DFT results

ωB97X-D3(BJ) predicts that the gas-phase TS for protolytic formation of TaH2(CH3)Cl2 from TaH(CH3)2Cl2 and H2 with release of CH4 (singlet path) has a magnitude of ν_imag of 855 cm⁻¹, a r_Ta–H (extra reactant–reactant bond) of 1.88 Å, a Mayer bond order (MBO) of the additional Ta–H bond linking the reactants of 0.30 and a Hirshfeld group charge Q of the atoms originating from the first reactant of -0.04 e.
ωB97X-D3(BJ) predicts that the gas-phase TS for protolytic formation of BBr(OH)2 from BBr2OH and H2O with release of HBr (singlet path) has a magnitude of ν_imag of 685 cm⁻¹ and a Hirshfeld group charge Q of the atoms originating from the first reactant of -0.23 e.
ωB97X-D3(BJ) predicts that the abstraction saddle point of the gas-phase reaction Ti(CH3)Cl3 + CH3 → Ti(CH2)Cl3 + CH4 (doublet path) has a magnitude of ν_imag of 1575 cm⁻¹, a Hirshfeld group charge Q of the atoms originating from the first reactant of -0.07 e and a spin density summed over the first reactant's atoms of 0.46.
B3LYP-D4/C-PCM predicts that the first TS of HF2⁻ cleaving the Sn–O bond of Sn(OH)3–OSn(OH)3, a SnO2 cluster, with NH4⁺ present, in aqueous solution (3 further explicit waters, etchant at 1 mol/L, its parts already together, a path on which the metal first binds the new group; at this point: Sn-F forms and H transfer) has a magnitude of the imaginary frequency ν‡ of 75 cm⁻¹, a length of the forming Sn–F bond of 2.550 Å and an angle between the incoming and leaving groups at the reaction center of 109 °.
ωB97X-D3(BJ) predicts that the transition state of the gas-phase protolysis MoHCp(CO)3 + HCOOH → Mo(HCOO)Cp(CO)3 + H2 (singlet path) has a magnitude of ν_imag of 447 cm⁻¹, a r_Mo–H (extra reactant–reactant bond) of 2.16 Å, a Mayer bond order (MBO) of the additional Mo–H bond linking the reactants of 0.15 and a Hirshfeld group charge Q of the atoms originating from the first reactant of 0.49 e.
ωB97X-D3(BJ) predicts that the transition state of the gas-phase oxidative addition Ir(EtCp)(CO) + SiH2Cl2 → Ir(SiH2Cl)(EtCp)Cl(CO) (triplet path) has a magnitude of ν_imag of 83 cm⁻¹, a Hirshfeld group charge Q of the atoms originating from the first reactant of 0.36 e and a spin density summed over the first reactant's atoms of 1.46.
ωB97X-D3(BJ) gives the first-order saddle point for formation of Sn(CH2)(CH3)3 and HCl from Sn(CH3)4 and atomic Cl via gas-phase abstraction (doublet path) a magnitude of ν_imag of 964 cm⁻¹, a Hirshfeld group charge Q of the atoms originating from the first reactant of 0.19 e and a spin density summed over the first reactant's atoms of 0.67.
B3LYP-D4/C-PCM predicts that the first transition state in the aqueous cleavage of the Ga-O bond of Ga(OH)2(H2O)-OIn(OH)2(H2O) (a cluster model of an oxide of In, Ga, Zn or Sn, such as IGZO or ITO) by HF with H3O⁺ (3 further explicit waters, etchant at 1 mol/L, its parts already together, a path on which the metal first binds the new group; at this point: Ga-F forms) has a magnitude of the imaginary frequency ν‡ of 96 cm⁻¹ and an angle between the incoming and leaving groups at the reaction center of 81 °.
ωB97X-D3(BJ) gives the transition state of the gas-phase ligand exchange Ru(C2H5)Cp(CO)2 + SiH(CH3)3 → RuHCp(CO)2 + Si(CH2CH3)(CH3)3 (singlet path) a magnitude of ν_imag of 106 cm⁻¹, a r_Ru–Si (extra reactant–reactant bond) of 2.59 Å, a Mayer bond order (MBO) of the additional Ru–Si bond linking the reactants of 0.39 and a Hirshfeld group charge Q of the atoms originating from the first reactant of -0.05 e.
ωB97X-D3(BJ) gives the saddle point of the gas-phase MoF5 + (CH3)3CNH2 → Mo((CH3)3CNH)F4 + HF protolysis step (doublet path) a magnitude of ν_imag of 201 cm⁻¹, a Hirshfeld group charge Q of the atoms originating from the first reactant of -0.14 e and a spin density summed over the first reactant's atoms of 0.98.
ωB97X-D3(BJ) gives the transition state of the gas-phase abstraction Ir(Me-amd)(CO)2 + CH3 → Ir(CH3NC(CH2)NCH3)(CO)2 + CH4 (doublet path; Me-amd: N,N'-dimethylacetamidinate) a magnitude of ν_imag of 1708 cm⁻¹, a Hirshfeld group charge Q of the atoms originating from the first reactant of -0.03 e and a spin density summed over the first reactant's atoms of 0.46.
ωB97X-D3(BJ) gives the gas-phase TS for protolytic formation of SiHCl3 from SiHCl2CH3 and HCl with release of CH4 (singlet path) a magnitude of ν_imag of 585 cm⁻¹, a r_Si–H (extra reactant–reactant bond) of 1.79 Å, a Mayer bond order (MBO) of the additional Si–H bond linking the reactants of 0.17 and a Hirshfeld group charge Q of the atoms originating from the first reactant of 0.19 e.
ωB97X-D3(BJ) predicts that the gas-phase TS for protolytic formation of SiHBrCl2 from SiHCl3 and HBr with release of HCl (singlet path) has a magnitude of ν_imag of 414 cm⁻¹ and a Hirshfeld group charge Q of the atoms originating from the first reactant of 0.06 e.
ωB97X-D3(BJ) gives the saddle point of the gas-phase MoF5 + (CH3)2NNH2 → Mo(CH3N(CH3)NH)F4 + HF protolysis step (doublet path) a magnitude of ν_imag of 572 cm⁻¹, a Hirshfeld group charge Q of the atoms originating from the first reactant of -0.37 e and a spin density summed over the first reactant's atoms of 0.99.
ωB97X-D3(BJ) gives the transition state of the gas-phase reaction Ru(C2H5)Cp(CO)2 + Si(OH)(OSiH3)3 → Ru(OSi(OSiH3)3)Cp(CO)2 + C2H6 (singlet path, step 1 of 2; second reactant: a molecular model of a lone silanol; surface modeled: silica) a magnitude of ν_imag of 916 cm⁻¹, a r_Ru–H (extra reactant–reactant bond) of 1.95 Å, a Mayer bond order (MBO) of the additional Ru–H bond linking the reactants of 0.18 and a Hirshfeld group charge Q of the atoms originating from the first reactant of 0.53 e.
ωB97X-D3(BJ) gives the transition state of the gas-phase protolysis Rh(EtCp)(chd) + HCl → Rh(chd)Cl + EtCpH (singlet path; EtCpH: 1-ethylcyclopentadiene, chd: 1,3-cyclohexadiene) a magnitude of ν_imag of 222 cm⁻¹ and a Hirshfeld group charge Q of the atoms originating from the first reactant of 0.49 e.